Calculated properties

With optB86b-vdW, we obtain for alpha-GeTe [R3m] a ρ of 6.07 g/cm³ and an energy relative to competing phases of -56 meV atom⁻¹. Experiment gives it a density of 6.29 g/cm³ (rhombohedral, low-temperature, x-ray density).

Calculations on Cl₆RaTe [R-3m, No. 166] with r²SCAN+rVV10 yield a ρ of 4.07 g/cm³, an energy relative to competing phases of 32 meV atom⁻¹ and a cohesive energy per atom of 3.06 eV per atom.

With r²SCAN, we obtain for LiS₂Sc [I4₁/amd, No. 141] a ρ of 2.71 g/cm³, an energy relative to competing phases of 26 meV atom⁻¹ and a cohesive energy per atom of 4.88 eV per atom.

With vdW-DF-cx, we obtain for CsI₃Sc [P6₃/mmc, No. 194] a ρ of 4.81 g/cm³, an energy relative to competing phases of -16 meV atom⁻¹ and an electronic density of states at the Fermi level N(EF) of 0.52 per eV per atom.

Calculations on Cl₃Li₆P [P-6m2, No. 187] with r²SCAN yield a ρ of 1.63 g/cm³ and a cohesive energy per atom of 3.18 eV per atom.

Calculations on foordite Nb₂O₆Sn with r²SCAN yield a ρ of 5.67 g/cm³, an energy relative to competing phases of -29 meV atom⁻¹ and a cohesive energy per atom of 6.27 eV per atom.

With r²SCAN, we obtain for Tl4BS3Br [Cm] a ρ of 6.44 g/cm³, an energy relative to competing phases of 42 meV atom⁻¹ and a cohesive energy per atom of 3.33 eV per atom.

With r²SCAN, we obtain for RhCuH2 [R-3m] a ρ of 8.19 g/cm³, a cohesive energy per atom of 3.46 eV per atom and an electronic density of states at the Fermi level N(EF) of 0.244 per eV per atom.

With r²SCAN, we obtain for NaPSn [R3m, No. 160] a ρ of 3.67 g/cm³, an energy relative to competing phases of 24 meV atom⁻¹ and a cohesive energy per atom of 2.94 eV per atom.

With r²SCAN+rVV10, we obtain for GaAlF6 [C2/m] a ρ of 3.48 g/cm³, an energy relative to competing phases of 24 meV atom⁻¹ and a cohesive energy per atom of 4.91 eV per atom.

Calculations on V2CN [R-3m] with r²SCAN yield a ρ of 6.00 g/cm³, an energy relative to competing phases of 114 meV atom⁻¹, a cohesive energy per atom of 6.30 eV per atom and an electronic density of states at the Fermi level N(EF) of 0.44 per eV per atom.

With r²SCAN, we obtain for fluorite-type H₂Sc a ρ of 2.89 g/cm³, an energy relative to competing phases of -33 meV atom⁻¹ and an electronic density of states at the Fermi level N(EF) of 0.22 per eV per atom. Experimentally, it has a density of 2.851 g/cm³ (CaF2 type, 298 K).

Calculations on O₁₆P₄Sr₇Ti₉ [Amm2, No. 38] with r²SCAN yield a ρ of 4.66 g/cm³, an energy relative to competing phases of 27 meV atom⁻¹, a cohesive energy per atom of 6.03 eV per atom and an electronic density of states at the Fermi level N(EF) of 0.27 per eV per atom.

Calculations on ZrFe2Si2 [I4/mmm] with r²SCAN yield a ρ of 6.03 g/cm³, an energy relative to competing phases of -22 meV atom⁻¹, a cohesive energy per atom of 5.43 eV per atom and an electronic density of states at the Fermi level N(EF) of 0.26 per eV per atom.

With r²SCAN+rVV10, we obtain for BrITl [I4/mmm, No. 139] a ρ of 6.56 g/cm³, a cohesive energy per atom of 2.34 eV per atom and an electronic density of states at the Fermi level N(EF) of 0.36 per eV per atom.

With r²SCAN+rVV10, we obtain for O₄SbV [Pna2₁, No. 33] a ρ of 5.37 g/cm³ and a cohesive energy per atom of 5.30 eV per atom. Experimentally, O4SbV (P42/mnm) has a density of 5980 kg/m³.

Calculations on Lu5Si3 [P63/mcm] with r²SCAN yield a ρ of 8.95 g/cm³, an energy relative to competing phases of -70 meV atom⁻¹, a cohesive energy per atom of 5.22 eV per atom and an electronic density of states at the Fermi level N(EF) of 0.46 per eV per atom. Experimentally, it has a density of 8.884 g/cm³ (X-ray).

Calculations on SrTeO3 [P21/c] with r²SCAN yield a ρ of 5.03 g/cm³ and a cohesive energy per atom of 4.61 eV per atom. In the lab, SrTeO3 (phase not stated) shows a density of 4.82 g/cm³.

Calculations on C₄HgMgN₄S₄ [I-4, No. 82] with r²SCAN yield a ρ of 2.66 g/cm³ and a cohesive energy per atom of 4.61 eV per atom.

With r²SCAN+D4, we obtain for N₄S₄ [I-4m2, No. 119] a ρ of 1.93 g/cm³. Measurements on N4S4 (monoclinic, P21/c) find a density of 2.24 g/cm³ (291 K).

With r²SCAN, we obtain for ZrAl3-type Pd₃Tl a ρ of 13.15 g/cm³, an energy relative to competing phases of -30 meV atom⁻¹, a cohesive energy per atom of 3.84 eV per atom and an electronic density of states at the Fermi level N(EF) of 0.20 per eV per atom.

With PBEsol, we obtain for BaPtBi [P63/mmc] a ρ of 9.86 g/cm³ and an electronic density of states at the Fermi level N(EF) of 1.20 per eV per atom.

Calculations on Sr3Y2Cu4Si3 [P-3m1] with r²SCAN yield a ρ of 4.33 g/cm³ and a cohesive energy per atom of 4.04 eV per atom.

Calculations on cubic BSb with r²SCAN yield a ρ of 6.09 g/cm³, an energy relative to competing phases of 304 meV atom⁻¹ and a cohesive energy per atom of 4.06 eV per atom.

With r²SCAN, we obtain for CuHg₂Ti [F-43m, No. 216] a ρ of 12.19 g/cm³, an energy relative to competing phases of 233 meV atom⁻¹, a cohesive energy per atom of 2.22 eV per atom and an electronic density of states at the Fermi level N(EF) of 0.40 per eV per atom.

Calculations on IrRbTe₂ [R-3m, No. 166] with r²SCAN+rVV10 yield a ρ of 7.66 g/cm³, an energy relative to competing phases of 57 meV atom⁻¹ and a cohesive energy per atom of 3.97 eV per atom.

Calculations on ScSi₆Th₂ [P6/mmm, No. 191] with r²SCAN yield a ρ of 6.42 g/cm³, an energy relative to competing phases of 95 meV atom⁻¹, a cohesive energy per atom of 5.40 eV per atom and an electronic density of states at the Fermi level N(EF) of 0.48 per eV per atom.

With r²SCAN+D4, we obtain for GaGe3As [R-3m] a ρ of 5.31 g/cm³ and an energy relative to competing phases of 49 meV atom⁻¹.

Calculations on Cu₃S₄Sn [I-42m, No. 121] with r²SCAN yield a ρ of 4.72 g/cm³, an energy relative to competing phases of -18 meV atom⁻¹ and an electronic density of states at the Fermi level N(EF) of 0.48 per eV per atom. Measurements on it find a density of 4.56 g/cm³ (kuramite).

Calculations on Bi₆SrTe [P4/mmm, No. 123] with r²SCAN yield a ρ of 8.60 g/cm³, an energy relative to competing phases of 267 meV atom⁻¹, a cohesive energy per atom of 2.46 eV per atom and an electronic density of states at the Fermi level N(EF) of 0.41 per eV per atom.

Calculations on BaAgH3 [Pm-3m] with r²SCAN yield a ρ of 5.95 g/cm³, an energy relative to competing phases of 39 meV atom⁻¹, a cohesive energy per atom of 2.73 eV per atom and an electronic density of states at the Fermi level N(EF) of 0.04 per eV per atom.

With r²SCAN, we obtain for LaRhAl4Si2 [P4/mmm] a ρ of 4.64 g/cm³, an energy relative to competing phases of -49 meV atom⁻¹, a cohesive energy per atom of 4.82 eV per atom and an electronic density of states at the Fermi level N(EF) of 0.30 per eV per atom.